{"formula": "a-Ge23As28Se32S17 (at.%)", "xc": "r2SCAN+rVV10", "remark": "a learned potential made the glass", "mass density [g/cm³]": 4.014, "elastic modulus (E) [GPa]": 20.671, "mean coordination number": 2.723, "mean bond length [angstrom]": 2.386, "formation energy [eV atom⁻¹]": -0.116}